Simulation summary

Rb2MgHgI6 in P1 was studied in r2SCAN+rVV10, where its average QTAIM atomic volume of Rb equals 32.1 Å³, its average QTAIM atomic volume of Mg equals 7.0 Å³, its average QTAIM atomic volume of Hg equals 25.9 Å³ and its average QTAIM atomic volume of I equals 52.2 Å³.

Tm2Cu2In in P4/mbm was studied in r2SCAN, where its average QTAIM atomic volume of Tm equals 16.2 Å³, its average QTAIM atomic volume of Cu equals 20.1 Å³ and its average QTAIM atomic volume of In equals 27.4 Å³.

NiAg₃Br₈ in C2/m, #12 was studied in r2SCAN+U+rVV10, where its average QTAIM atomic volume of Ag equals 18.0 Å³, its average QTAIM atomic volume of Ni equals 11.3 Å³ and its average QTAIM atomic volume of Br equals 31.4 Å³.

Within r2SCAN+U, VMnBaF₇ in C2/c, #15 is found to have an average QTAIM atomic volume of Ba of 23.7 Å³, an average QTAIM atomic volume of Mn of 9.6 Å³, an average QTAIM atomic volume of V of 8.0 Å³ and an average QTAIM atomic volume of F of 13.1 Å³.

AlIrNiTi in F4̄3m, #216 was studied in r2SCAN, where its average QTAIM atomic volume of Ti equals 8.9 Å³, its average QTAIM atomic volume of Ni equals 14.0 Å³, its average QTAIM atomic volume of Ir equals 25.6 Å³ and its average QTAIM atomic volume of Al equals 5.6 Å³.

Within r2SCAN+rVV10, Cs3SbCl7 in P4/mbm is found to have an average QTAIM atomic volume of Cs of 39.4 Å³, an average QTAIM atomic volume of Sb of 14.9 Å³ and an average QTAIM atomic volume of Cl of 34.0 Å³.

Within r2SCAN, Ca₃Tl₂O₆ in Pbam, #55 is found to have an average QTAIM atomic volume of Tl of 16.1 Å³, an average QTAIM atomic volume of Ca of 11.8 Å³ and an average QTAIM atomic volume of O of 14.6 Å³.

Rb4VS4 in P42/nmc was studied in r2SCAN+rVV10, where its average QTAIM atomic volume of Rb equals 29.7 Å³, its average QTAIM atomic volume of V equals 10.1 Å³ and its average QTAIM atomic volume of S equals 39.0 Å³.

Nb₂K₃AsSe₁₁ in Cc, #9 was studied in r2SCAN+rVV10, where its average QTAIM atomic volume of K equals 21.9 Å³, its average QTAIM atomic volume of Nb equals 13.2 Å³, its average QTAIM atomic volume of As equals 24.0 Å³ and its average QTAIM atomic volume of Se equals 32.1 Å³.

nickel pyrovanadate (Ni₂V₂O₇) in C2/m, #12 was studied in r2SCAN+U, where its average QTAIM atomic volume of Ni equals 9.5 Å³, its average QTAIM atomic volume of V equals 6.9 Å³ and its average QTAIM atomic volume of O equals 13.9 Å³.

tetragonal AuCsCl₃ perovskite in I4/mmm, #139 was studied in r2SCAN+rVV10, where its average QTAIM atomic volume of Cs equals 38.0 Å³, its average QTAIM atomic volume of Au equals 20.0 Å³ and its average QTAIM atomic volume of Cl equals 29.1 Å³.

Within r2SCAN, ZnCo₂ in I4/mmm, #139 is found to have an average QTAIM atomic volume of Co of 11.6 Å³ and an average QTAIM atomic volume of Zn of 11.9 Å³.